- NbS₂H [No. 160], free-standing 2D crystal, 2 layers: LDA E_vac − E_CBM 4.5 eV
- RbIn₄I₅, (100) surface slab, about 11 Å thick ({310} on the underlying cubic axes): PBEsol E_vac − E_CBM 2.8 eV
- Zn3S2Se [P3m1], (11-20) surface, 7.7 Å film: HSE06@PBE E_vac − E_CBM 3.3 eV
- CsHgBrI2 [P21/m], (110) surface, 10.2 Å film: HSE06 E_vac − E_CBM 3.4 eV
- GeSi3 [P-4m2], (100) surface, 13.6 Å film, hydrogen-capped: PBEsol E_vac − E_CBM 3.8 eV
- Mg₂Sn₂GeO₈(100) surface [No. 12], 15.0 Å film: r2SCAN E_vac − E_CBM 3.3 eV
- SnSi₃(010) surface [No. 44], 6.6 Å film, hydrogen-capped: HSE06 E_vac − E_CBM 3.5 eV
- CoAlCl₆, rhodium on the cobalt site in a sheet, 1 in 4: r2SCAN+rVV10 E_vac − E_CBM 5.5 eV
- SnGeSi(010) surface [No. 74], 4.2 Å film, hydrogen-capped: r2SCAN E_vac − E_CBM 3.5 eV
- CdPo(110) surface [No. 216], 11.8 Å film: r2SCAN+D3(BJ) E_vac − E_CBM 4.2 eV
- Mg2CdS2Se [Cmc21], (010) surface, 10.7 Å film: HISS E_vac − E_CBM 3.3 eV
- Ba2GeO2S2 [P21/m], (010) surface, 9.2 Å film: r2SCAN+D3(BJ) E_vac − E_CBM 2.4 eV
- CaAl₂Te₄(100) surface [No. 125], 4.0 Å film: PBEsol E_vac − E_CBM 3.5 eV
- Cd₅OS₄(100) surface [No. 119], 8.1 Å film: r2SCAN (remark: doubtful: the cells may differ in a second way, such as a distortion that only some of them made, so their differences needn't come from the stated change) E_vac − E_CBM 4.4 eV
- KNa₂VSe₄(100) surface [No. 121], 7.5 Å film: PBEsol E_vac − E_CBM 4.5 eV
- AgAlTe₂(110) surface [No. 31], 7.9 Å film: r2SCAN E_vac − E_CBM 4.0 eV